Computed values

B4 ZnO, Al–vacancy complex (Al_{Zn}–V_{Zn}), charge 0, spin 1/2, about C1 symmetry, nucleus: Zn with 4 O at 1.94 to 2.00 Å, 2.0 Å from the atom with the most spin
functional: DD-PBE0 on HSE06 geometries
remark: the isotropic part lacks core polarization
isotropic ⁶⁷Zn hyperfine coupling a: -18.7 MHz
axial ⁶⁷Zn hyperfine coupling b (A∥ = a + 2b): -1.82 MHz

InGaZnO4 (P2/m, #10), N–vacancy complex (N_{O}–V_{In}), Ga and Zn ordered in rows, charge 0, spin 1, on the In site with 6 O at a mean 2.19 Å and the O site with 1 Ga and 3 In at a mean 2.15 Å, about C1 symmetry, nucleus: Zn with 4 O at 1.94 to 2.19 Å and 1 N at 2.13 Å, 2.13 Å from the atom with the most spin
functional: PBEsol on HSE06 geometries
remark: the isotropic part lacks core polarization
isotropic ⁶⁷Zn hyperfine coupling a: 28.6 MHz
axial ⁶⁷Zn hyperfine coupling b (A∥ = a + 2b): 3.45 MHz